First-principles data

Crystal, Space group, Functional, Calculated band gap [eV], experimental value
BaAg4Ga2, Cmmm, r2SCAN meta-GGA, 0.00, -
Ca3Ag8Al, R3m, r2SCAN meta-GGA, 0.00, -
TlPuO2(CO3), P63/mmc, HSE06 hybrid DFT, 4.49, -
C8H8Br2N2OSTe, P-1, r2SCAN+rVV10, 1.64, -
indium sulfide, Cc, HSE06 hybrid DFT, 2.13, In2S3 (I41/amd): band gap 2.1 eV
Tl2AgNp3S8, Cm, HSE06 hybrid DFT, 0.60, -
CeOS, P4/nmm, HSE06 hybrid DFT, 0.95, -
CaNi2B, P6_222, r2SCAN meta-GGA, 0.00, -
LaNpBr6, P-6, HSE06 hybrid DFT, 3.77, -
La2Au4Al3Si, P-4m2, r2SCAN meta-GGA, 0.00, -
Y6IrO12, R-3, GW (G₀W₀@r2SCAN), 2.15, -
bismuth magnesium titanate, P4mm, HSE06 hybrid DFT, 2.34, -